{"compound": "tetragonal SrMg2In9", "space_group": "P4/mmm, no. 123", "system": "neutral point defect Mg_In (site 4 of 4), 24 atoms per supercell, pure elements as reference", "method": "r2SCAN", "E_f [eV]": -0.11}
{"compound": "trigonal Sc3In2Al3N8", "space_group": "P3m1, no. 156", "system": "neutral point defect v_In (site 1 of 2), 48 atoms per supercell, pure elements as reference", "method": "PBEsol", "E_f [eV]": 6.15}
{"compound": "trigonal BaLaPd2As2", "space_group": "P-3m1, no. 164", "system": "neutral point defect O_i, 24 atoms per supercell, pure elements as reference", "method": "BEEF-vdW", "remark": "doubtful: it includes the strain energy of another functional's geometry", "E_f [eV]": -2.46}
{"compound": "rhombohedral LiSnAs", "space_group": "R-3m, no. 166", "system": "neutral point defect Sn_Li, 24 atoms per supercell, pure elements as reference", "method": "TPSS", "E_f [eV]": 2.15}
{"compound": "In3AlAs3Sb", "space_group": "Pmm2", "system": "neutral Al-on-Sb antisite, 32-atom cell, from the pure elements", "method": "PBEsol", "remark": "doubtful", "E_f [eV]": 2.29}
{"compound": "orthorhombic TiMo5PtAl", "space_group": "Pmm2, no. 25", "system": "neutral point defect Ti_Al, 32 atoms per supercell, pure elements as reference", "method": "SOGGA", "remark": "doubtful: it includes the strain energy of another functional's geometry", "E_f [eV]": 0.34}
{"compound": "tetragonal Sr2Ir4SnSb3", "space_group": "P-4m2, no. 115", "system": "neutral point defect v_Sr, 30 atoms per supercell, pure elements as reference", "method": "r2SCAN-L", "remark": "doubtful: it includes the strain energy of another functional's geometry", "E_f [eV]": 3.33}
{"compound": "orthorhombic Ba4Ag3Cu", "space_group": "Pmm2, no. 25", "system": "neutral point defect v_Ba (next to 5 Ag and 2 Cu), 32 atoms per supercell, pure elements as reference", "method": "PET-MAD-S 1.6 (machine-learned potential)", "E_f [eV]": 1.75}
{"compound": "trigonal Mg7In2Ga", "space_group": "P3m1, no. 156", "system": "neutral point defect v_Ga, 70 atoms per supercell, pure elements as reference", "method": "PET-MAD-S 1.6 (machine-learned potential)", "E_f [eV]": 1.36}
{"compound": "Ti2Nb2CN3", "space_group": "P4/mmm", "system": "neutral C-on-N antisite (next to 2 Nb and 4 Ti), 32-atom cell, from the pure elements", "method": "r2SCAN+D3(BJ)-ATM", "E_f [eV]": 1.23}
{"compound": "trigonal HfTaNbN3", "space_group": "P3m1, no. 156", "system": "neutral point defect v_Nb (site 2 of 2), 48 atoms per supercell, pure elements as reference", "method": "PBEsol", "E_f [eV]": 3.53}
{"compound": "Y3Sc2InN6", "space_group": "P2/m", "system": "neutral Sc-on-Y antisite (site 1 of 2), 24-atom cell, from the pure elements", "method": "HSE06", "E_f [eV]": -0.49}
{"compound": "orthorhombic Nb5B2As", "space_group": "Fmmm, no. 69", "system": "neutral point defect B_As, 32 atoms per supercell, pure elements as reference", "method": "PET-OMAD-S (machine-learned potential)", "E_f [eV]": 1.24}
{"compound": "HfPd5Cu2", "space_group": "C2/m", "system": "neutral Cu vacancy, 32-atom cell, from the pure elements", "method": "r2SCAN", "E_f [eV]": 1.01}
{"compound": "La2Ag4ZnGa3", "space_group": "P-4m2", "system": "neutral Zn-on-Ag antisite (site 2 of 3), 30-atom cell, from the pure elements", "method": "SevenNet-l3i5 (machine-learned potential)", "E_f [eV]": -0.16}
{"compound": "tetragonal Pb2CdSnTe4", "space_group": "P4mm, no. 99", "system": "neutral point defect v_Cd, 32 atoms per supercell, pure elements as reference", "method": "HSE06", "remark": "doubtful: it includes the strain energy of another functional's geometry", "E_f [eV]": 1.58}
{"compound": "monoclinic Co3Ag2Al3", "space_group": "C2, no. 5", "system": "neutral point defect Al_Ag (next to 2 Ag, 5 Al and 5 Co), 32 atoms per supercell, pure elements as reference", "method": "r2SCAN", "E_f [eV]": -0.91}
{"compound": "rhombohedral Zr6BI12", "space_group": "R-3, no. 148", "system": "neutral point defect Zr_I (3-fold site), 38 atoms per supercell, pure elements as reference", "method": "LDA", "remark": "doubtful: it includes the strain energy of another functional's geometry", "E_f [eV]": 5.44}
{"compound": "orthorhombic CoNi3Cu2Al6", "space_group": "Amm2, no. 38", "system": "neutral point defect Cu_Ni (site 1 of 3), 24 atoms per supercell, pure elements as reference", "method": "r2SCAN", "remark": "doubtful: the cells may be in different spin or electronic states, so their differences needn't come from the stated change", "E_f [eV]": 0.69}
{"compound": "orthorhombic Cu3VS2Te2", "space_group": "Cmm2, no. 35", "system": "neutral point defect Cu_S, 32 atoms per supercell, pure elements as reference", "method": "r2SCAN", "E_f [eV]": 4.19}
{"compound": "rhombohedral ZnIn2TiO6", "space_group": "R3, no. 146", "system": "neutral point defect v_In (site 2 of 2), 40 atoms per supercell, pure elements as reference", "method": "HSE06", "E_f [eV]": 8.31}
{"compound": "orthorhombic InGa2Al3As6", "space_group": "Pmm2, no. 25", "system": "neutral point defect v_As (next to 2 Ga and 2 In), 24 atoms per supercell, pure elements as reference", "method": "SOGGA", "E_f [eV]": 2.39}
{"compound": "Y8Pt3PSe4", "space_group": "R-3m", "system": "neutral Se vacancy (site 2 of 2), 32-atom cell, from the pure elements", "method": "r2SCAN", "E_f [eV]": 4.66}
{"compound": "triclinic TaNb4VC3", "space_group": "P1, no. 1", "system": "neutral point defect Va_V, 36 atoms per supercell, pure elements as reference", "method": "r2SCAN+D3(BJ)-ATM", "E_f [eV]": 4.72}
{"compound": "monoclinic Hf2VSnS8", "space_group": "P2/m, no. 10", "system": "neutral point defect Va_Hf, 36 atoms per supercell, pure elements as reference", "method": "SevenNet-0+D3(BJ) (machine-learned potential)", "remark": "doubtful", "E_f [eV]": 7.13}
{"compound": "Bi5SbS3Te6", "system": "neutral S vacancy (site 1 of 3) in a sheet, 30-atom cell, from the pure elements", "method": "LDA", "remark": "doubtful: it includes the strain energy of another functional's geometry", "E_f [eV]": 1.67}
{"compound": "trigonal Ta2Nb3C2N3", "space_group": "P3m1, no. 156", "system": "neutral point defect v_Nb (site 2 of 3), 40 atoms per supercell, pure elements as reference", "method": "r2SCAN", "E_f [eV]": 3.99}
{"compound": "Mg4La2IrCu", "space_group": "Amm2", "system": "neutral O interstitial, 24-atom cell, from the pure elements", "method": "vdW-DF-cx", "remark": "doubtful: it includes the strain energy of another functional's geometry", "E_f [eV]": -5.04}
{"compound": "Y5Ni2As", "space_group": "Fmmm", "system": "neutral As interstitial, 32-atom cell, from the pure elements", "method": "PET-MAD-S 1.6 (machine-learned potential)", "E_f [eV]": -1.97}
{"compound": "rhombohedral Rh2NiAl4", "space_group": "R-3m, no. 166", "system": "neutral point defect v_Ni, 28 atoms per supercell, pure elements as reference", "method": "PBEsol", "E_f [eV]": 1.61}
{"compound": "hexagonal La5Pb3Sb", "space_group": "P63/mcm, no. 193", "system": "neutral point defect v_Pb, 36 atoms per supercell, pure elements as reference", "method": "r2SCAN", "E_f [eV]": 2.91}
{"compound": "hexagonal Ti3InN2", "space_group": "P63/mmc, no. 194", "system": "neutral point defect v_In, 48 atoms per supercell, pure elements as reference", "method": "PET-OMat-S (machine-learned potential)", "E_f [eV]": 1.64}